Calculated properties

DFT-r2SCAN run on PtK2H4 (space group P42/mnm), (100) face, 5.6 Å thick finished: electron affinity = 1.29 eV
DFT-HSE06 run on MnMg4STe4 (space group I-4), (100) face, 4.9 Å thick finished: electron affinity = 3.87 eV
DFT (LDA) run on Sn2Pb5Se7 (space group C2/m), (001) face, 9.5 Å thick finished: electron affinity = 4.35 eV
DFT-PBEsol run on BiK3O4 (space group P-1), (100) face, 12.1 Å thick finished: electron affinity = 3.03 eV
HSE12 run on ordered Mg0.5Hg0.5Se (space group I-42d), (110) face, 8.5 Å thick finished: electron affinity = 3.93 eV
HISS run on ordered MoSe0.5Te1.5 (space group Cm), 2D form, 2L (remark: doubtful) finished: electron affinity = 4.31 eV
HLE17 run on CrCu2Se4 (space group I-42m), 2D form, 2L finished: electron affinity = 6.43 eV
N12-SX run on CdAgCsTe2 (space group I-4m2), (100) face, 9.1 Å thick finished: electron affinity = 2.55 eV
DFT-r2SCAN run on B-type Lu2O3, (100) face, 4.5 Å thick finished: electron affinity = 2.06 eV; vs observed: Lu2O3 (Ia-3): electron affinity 2 eV
WC run on Pb4MgSe5 (space group C2/m), (100) face, 12.2 Å thick finished: electron affinity = 3.33 eV
DFT-HSE06 run on ordered Si0.5Ge0.25Sn0.25 (space group P2/m), (100) face, 13.3 Å thick hydrogen-passivated film finished: electron affinity = 3.79 eV
MS1 run on SnGe4Si (space group I-4m2), (100) face, 4.1 Å thick hydrogen-passivated film finished: electron affinity = 3.09 eV